First-principles data

crystal, symmetry, case, method, remark, substitutional energy [eV]
Al8Se7S, #156, "As_Se (site 4 of 7), 1 in every 28 substituted", MACE-MPA-0+D3(BJ) (machine-learned potential), -, 1.7
rocksalt rubidium fluoride, #225, "Cs_Rb, 1 in every 16 substituted", SevenNet-l3i5 (machine-learned potential), -, 0.1
Hf3NbC4, #166, "S_C (next to 6 Hf), 1 in every 16 substituted", LDA, doubtful: it includes the strain energy of another functional's geometry, -0.8
CdZnSn2O6, #146, "Al_Zn, 1 in every 4 substituted", MACE-MPA-0 (machine-learned potential), -, -3.0
ScInN2, #31, "O_N (next to 1 In and 3 Sc), 1 in every 16 substituted", r2SCAN, -, -2.4
gallium(III) arsenide, #119, "Cd_Ga, -3% biaxial strain in the (001) plane, 1/16 doping", PBEsol, doubtful, 1.1
rhodium metal, -, "Au_Rh, 1 in every 27 substituted", PET-OMAD-S (machine-learned potential), -, 0.6
TaNbCo4, #216, "Mn_Co, 1 in every 16 substituted", PET-OMat-S (machine-learned potential), -, -0.1
SrCaIr3O8, #160, "N_O (site 3 of 4), 1 in every 16 substituted", PBE, doubtful: it includes the strain energy of another functional's geometry, 2.8
TiSn3S4Se4, #8, "F_S (site 2 of 3), 1 in every 8 substituted", r2SCAN, -, -2.9
In2GaAl2N5, #160, "S_N (next to 3 Ga and 1 In), 1 in every 15 substituted", MACE-MPA-0 (machine-learned potential), -, 0.3
Ga4Al3As7, R3m, "Cd substituting for Al (site 2 of 3), 1 in 9", MACE-MPA-0 (machine-learned potential), -, 1.2